Simulation summary

transition-state theory on ωB97M-V//r2SCAN+rVV10 predicts that (dimethylamino)trimethylsilane adsorbed on amorphous InGaZnO4 with 6.9 OH per 100 Å² of surface (10 Pa gas pressure, 1.16 nm² cell) (remark: not checked against measurements; one patch of a glass that a learned potential made; the slab has a lower form) has a log10 of the equilibrium fractional coverage by the intact molecule, ignoring reactions (250 °C) of -6.2.

HISS gives a Si dangling bond (backed by two Si and one Ge) near the interface of HfO2/SiO2 on Si0.75Ge0.25(001) strained to Si (0.4 Å into the Si0.75Ge0.25 from interface 1, the upper (001) face of Si0.75Ge0.25 against SiO2, total charge +1, reaction: Si-H + H in a bond of the channel → bare Si + H2) (remark: one path at one site in one model; the reactants have a lower arrangement; the same calculation in HSE06 missed its lab check) a forward barrier of 0.98 eV and a reaction energy (final less initial state) of 0.39 eV.